Simulation summary

Task: estimate the PBEsol+DMFT result for tetragonal WCo$_2$Pt (P4/mmm, tetragonal).
Answer: largest lasting moment of a d shell in the paramagnet 0.180 μB, largest instantaneous moment of a d shell 1.476 μB and mass enhancement of the quasiparticles 1.304

Task: estimate the PBEsol+DMFT result for tetragonal CrPd$_2$Ag (P4/mmm, tetragonal) (at p = 16 GPa).
Answer: largest lasting moment of a d shell in the paramagnet 4.114 μB and largest instantaneous moment of a d shell 4.236 μB

Task: estimate the PBEsol+DMFT result for ZrV2N (Cmmm) (at 10 GPa).
Answer: largest lasting moment of a d shell in the paramagnet 0.214 μB, largest instantaneous moment of a d shell 1.826 μB and mass enhancement of the quasiparticles 1.242

Task: estimate the PBEsol+DMFT result for LaFeO3 (Imma) (+1.6% biaxial strain in the (001) plane, other dimensions held).
Answer: largest lasting moment of a d shell in the paramagnet 4.663 μB and largest instantaneous moment of a d shell 4.693 μB

Q: What does PBEsol+DMFT give for tetragonal Cs$_4$CrSe$_4$ (I$\bar{4}$2m, tetragonal) (using the Cs$_4$CrTe$_4$ cell parameters)?
A: The largest lasting moment of a d shell in the paramagnet is 2.236 μB and the largest instantaneous moment of a d shell is 2.667 μB.

Q: What does PBEsol+DMFT give for rhombohedral Pb$_2$CoTeO$_6$ (R$\bar{3}$, rhombohedral) (+3.6% [0001] uniaxial strain)?
A: The largest lasting moment of a d shell in the paramagnet is 2.859 μB and the largest instantaneous moment of a d shell is 2.885 μB.

Task: estimate the PBEsol+DMFT result for tetragonal Ir$_3$RuCu$_2$ (P4mm, tetragonal).
Answer: largest lasting moment of a d shell in the paramagnet 0.098 μB, largest instantaneous moment of a d shell 1.579 μB and mass enhancement of the quasiparticles 1.041

Task: estimate the PBEsol+DMFT result for orthorhombic Rh$_3$CuAl$_4$ (Pmmm, orthorhombic).
Answer: largest lasting moment of a d shell in the paramagnet 0.052 μB, largest instantaneous moment of a d shell 1.111 μB and mass enhancement of the quasiparticles 1.062